Simulation summary

We ran r2SCAN + SOC on Fr₂BiCuBr₆ (Fm-3m, cubic) and found that its valence spin splitting is 0.00 meV, its valence spin splitting coefficient α is 0.00 eV Å, its conduction spin splitting is 0.00 meV and its conduction spin splitting coefficient α is 0.00 eV Å. When ZnN4H8Cl2 (C2/m) is calculated with r2SCAN + SOC, the valence spin splitting is 0.00 meV, the valence spin splitting coefficient α is 0.00 eV Å, the conduction spin splitting is 0.00 meV and the conduction spin splitting coefficient α is 0.00 eV Å. When Ba₂InSbTe₅ (Pnma, orthorhombic) is calculated with r2SCAN + SOC, the valence spin splitting is 0.00 meV, the valence spin splitting coefficient α is 0.00 eV Å, the conduction spin splitting is 0.00 meV and the conduction spin splitting coefficient α is 0.00 eV Å. We ran r2SCAN + SOC on Na₂As₂Se₅ (C2/m, monoclinic) and found that its valence spin splitting is 0.00 meV, its valence spin splitting coefficient α is 0.00 eV Å, its conduction spin splitting is 0.00 meV and its conduction spin splitting coefficient α is 0.00 eV Å. We ran r2SCAN + SOC on LaAg₃Se₃ (R-3, rhombohedral) and found that its valence spin splitting is 0.00 meV, its valence spin splitting coefficient α is 0.00 eV Å, its conduction spin splitting is 0.00 meV and its conduction spin splitting coefficient α is 0.00 eV Å. We ran r2SCAN + SOC on δ-SrSiO₃ and found that its valence spin splitting is 0.00 meV, its valence spin splitting coefficient α is 0.00 eV Å, its conduction spin splitting is 0.00 meV and its conduction spin splitting coefficient α is 0.00 eV Å. We ran r2SCAN + SOC on C₁₀H₁₁ClO₂ (P-1, triclinic) and found that its valence spin splitting is 0.00 meV, its valence spin splitting coefficient α is 0.00 eV Å, its conduction spin splitting is 0.00 meV and its conduction spin splitting coefficient α is 0.00 eV Å. When Ti3SnO7 (P21/m) is calculated with r2SCAN + SOC, the valence spin splitting is 0.00 meV, the valence spin splitting coefficient α is 0.00 eV Å, the conduction spin splitting is 0.00 meV and the conduction spin splitting coefficient α is 0.00 eV Å. We ran r2SCAN + SOC on Rb₂HgF₄ (I4/mmm, tetragonal) and found that its valence spin splitting is 0.00 meV, its valence spin splitting coefficient α is 0.00 eV Å, its conduction spin splitting is 0.00 meV and its conduction spin splitting coefficient α is 0.00 eV Å. When SbBO₃ (P-1, triclinic) is calculated with r2SCAN + SOC, the valence spin splitting is 0.00 meV, the valence spin splitting coefficient α is 0.00 eV Å, the conduction spin splitting is 0.00 meV and the conduction spin splitting coefficient α is 0.00 eV Å. When C₃₂H₂₈F₆N₈O₄Zn (P-1, triclinic) is calculated with r2SCAN + SOC, the valence spin splitting is 0.00 meV, the valence spin splitting coefficient α is 0.00 eV Å, the conduction spin splitting is 0.00 meV and the conduction spin splitting coefficient α is 0.00 eV Å. When Tl₃SbS₃ (R3m, rhombohedral) is calculated with r2SCAN + SOC, the valence spin splitting is 0.00 meV and the conduction spin splitting is 500 meV. When CaCuCl3 (C2/c) is calculated with r2SCAN + SOC, the valence spin splitting is 0.00 meV, the valence spin splitting coefficient α is 0.00 eV Å, the conduction spin splitting is 0.00 meV and the conduction spin splitting coefficient α is 0.00 eV Å. We ran r2SCAN + SOC on Cs₂Li₂SiSe₄ (P-1, triclinic) and found that its valence spin splitting is 0.00 meV, its valence spin splitting coefficient α is 0.00 eV Å, its conduction spin splitting is 0.00 meV and its conduction spin splitting coefficient α is 0.00 eV Å. When Sb₂(SO₄)₃ (R-3, rhombohedral) is calculated with r2SCAN + SOC, the valence spin splitting is 0.00 meV, the valence spin splitting coefficient α is 0.00 eV Å, the conduction spin splitting is 0.00 meV and the conduction spin splitting coefficient α is 0.00 eV Å. When O-form P₂O₅ is calculated with r2SCAN + SOC, the valence spin splitting is 0.00 meV and the conduction spin splitting is 0.00 meV. We ran r2SCAN + SOC on RaO (Fm-3m) and found that its valence spin splitting is 0.00 meV, its valence spin splitting coefficient α is 0.00 eV Å, its conduction spin splitting is 0.00 meV and its conduction spin splitting coefficient α is 0.00 eV Å. We ran r2SCAN + SOC on Na₂BeGeCl₆ (R3, rhombohedral) and found that its valence spin splitting is 3 meV, its conduction spin splitting is 7 meV and its conduction spin splitting coefficient α is 0.09 eV Å. We ran r2SCAN + SOC on Fr3Ag3As2 (R-3m) and found that its valence spin splitting is 0.00 meV, its valence spin splitting coefficient α is 0.00 eV Å, its conduction spin splitting is 0.00 meV and its conduction spin splitting coefficient α is 0.00 eV Å. We ran r2SCAN + SOC on β-LaSc₃(BO₃)₄ and found that its valence spin splitting is 0.00 meV and its conduction spin splitting is 3 meV. We ran r2SCAN + SOC on TiHSeCl (R3m) and found that its valence spin splitting is 140 meV and its conduction spin splitting is 17 meV. When C₂₀H₃₀N₈O₈ (P-1, triclinic) is calculated with r2SCAN + SOC, the valence spin splitting is 0.00 meV, the valence spin splitting coefficient α is 0.00 eV Å, the conduction spin splitting is 0.00 meV and the conduction spin splitting coefficient α is 0.00 eV Å. When K₂As₂P (Fmmm, orthorhombic) is calculated with r2SCAN + SOC, the valence spin splitting is 0.00 meV, the valence spin splitting coefficient α is 0.00 eV Å, the conduction spin splitting is 0.00 meV and the conduction spin splitting coefficient α is 0.00 eV Å. When Na₂PdIn₂O₆ (C2/m, monoclinic) is calculated with r2SCAN + SOC, the valence spin splitting is 0.00 meV, the valence spin splitting coefficient α is 0.00 eV Å, the conduction spin splitting is 0.00 meV and the conduction spin splitting coefficient α is 0.00 eV Å.